DFT results

Crystal & Space group & Method & Remark & Result \\
\hline
triclinic Ni9O10 & P-1 & Boltzmann equation in r2SCAN+U & without scattering by spins & ratio of maximum to minimum directional lattice thermal conductivity at 300 K from the Boltzmann transport equation with r2SCAN+U 1.28; r2SCAN+U BTE phonon thermal conductivity κph in the direction of poorest heat conduction at 300 K 10.48 W m-1 K-1; average lattice thermal conductivity at 300 K (r2SCAN+U) 12.2 W m-1 K-1 \\
triclinic NaAsP2S6 & P1 & G0W0 with the Bethe-Salpeter equation (from r2SCAN) & - & lowest direct exciton energy (G0W0+BSE) 2.87 eV; calculated exciton binding energy included in the optical gap 0.56 eV \\
PbLa3TbSi3O13 & P63 & r2SCAN & - & volume per atom 13.8 Å3/atom \\
orthorhombic Al3Ba(131) & Cmcm & r2SCAN & - & surface energy σ 0.80 J/m2 \\